Task: estimate the GW (G₀W₀@PBE) result for 2H-LiNbS$_2$.
Answer: computed E$_g$ 1.06 eV